* TiZr2C2 (Immm, orthorhombic): PBEsol average DOS within approximately ±0.2 eV of the Fermi level 0.510 states/eV per atom, Hill shear modulus 107.7 GPa, Young's modulus (Voigt–Reuss–Hill average) 267.6 GPa, Poisson's ratio from the Hill-averaged bulk and shear moduli 0.242, polycrystalline longitudinal elastic wave velocity vl 7.256 km/s, isotropic aggregate VS 4.231 km/s
* Hf4GaS8 (F-43m, cubic): BLYP computed band gap 0.00 eV
* L12 Fe3Pt (Pm-3m), +3% uniaxial strain along [110]: PBEsol (remark: doubtful: the cells may differ in a second way, such as a distortion that only some of them made, so their differences needn't come from the stated change) average DOS within approximately ±0.2 eV of the Fermi level 1.059 states/eV per atom
* Cu4AgSn (C2, monoclinic): MACE-MPA-0 (machine-learned potential) (remark: without LO-TO splitting) maximum zone-center phonon frequency (no LO-TO splitting) 197 1/cm
* La2GaAl4Si (Amm2): PBEsol formation enthalpy -0.51 eV per atom
* ZrMo2 (Fd-3m, cubic), on the lattice of ZrCo2: WC average DOS within approximately ±0.2 eV of the Fermi level 0.639 states/eV per atom
* Al2NP (R3m), at 2 GPa: HSE06 computed band gap 0.33 eV
* CoPtFe6 (P-6m2): HSE06 (remark: not the ground state; doubtful: it includes the strain energy of another functional's geometry) formation enthalpy -0.10 eV per atom
* Cr2Rh3Cu (P4/mmm, tetragonal): PBEsol formation enthalpy -0.04 eV per atom
* ordered Sn0.5Si1.5GeC (Cm, monoclinic): r2SCAN volume 16.1 Å³/atom
* Sc3PtMn2 (P4/mmm): HSE06 compression modulus 83 GPa
* ordered Zr0.75Ti0.25S2 (R-3m, rhombohedral), at 3 GPa: rev-vdW-DF2 (remark: doubtful: the gap is so narrow that the bands may be crossed or inverted) computed minimum direct band gap 0.015 eV
* ordered LiTa0.5Nb0.5O3 (Imm2, orthorhombic): MACE-MPA-0 (machine-learned potential) formation enthalpy -2.68 eV per atom
* Ga4BP5 (R3m, rhombohedral), at 3 GPa: PBEsol computed minimum direct band gap 0.721 eV
* PdS2Br6 (P-1, triclinic), on the lattice of PdS2Cl6: rev-vdW-DF2 mean nearest-neighbour distance 2.287 Å, Br-site bond distance averaged over the first neighbor shell 2.308 Å
* CsBiF4 (C2, monoclinic): SCAN (remark: doubtful) CBM effective mass 1.40 m₀
* ordered In0.2Ga0.4Al0.4P (C222, orthorhombic): LAK (remark: doubtful: it includes the strain energy of another functional's geometry) energy relative to the I-4m2 ordering -4.338 meV per atom
* ordered Na2Li2Hf0.5Ti0.5O4 (P-1, triclinic): MACE-MPA-0 (machine-learned potential) (remark: without LO-TO splitting) maximum zone-center phonon frequency (no LO-TO splitting) 616 1/cm
* ordered InSn0.5Ge0.5S2 (P2/m, monoclinic): PET-OMat-S (machine-learned potential) (remark: without LO-TO splitting) maximum zone-center phonon frequency (no LO-TO splitting) 212 1/cm
* CrCl2 (P2_1, monoclinic): LDA net magnetization 0.00 μ_B/atom
* ordered Cd0.5Zn0.5GeO2 (Imm2, orthorhombic): r²SCAN+rVV10 ρ_calc 5.888 g/cm^3, mean nearest-neighbour distance 2.040 Å, unit-cell parameter a 5.182 Å, unit-cell parameter b 5.463 Å, lattice parameter c 7.712 Å, avg. NN distance at the Ge site (4 neighbors) 2.012 Å
* hexagonal La2O3 (P-3m1, trigonal), +2% uniaxial strain along [11-20]: GW (G0W0@PBE) computed band gap 5.31 eV; vs measured: unstrained La2O3 (P-3m1): band gap 6.0 eV (approximate)
* ordered Ta1.5Nb0.5SnO6 (P1, triclinic): HSE06 volume 13.0 Å³/atom
* Nb3Ru4Cu (I4/mmm): LDA average DOS within approximately ±0.2 eV of the Fermi level 0.363 states/eV per atom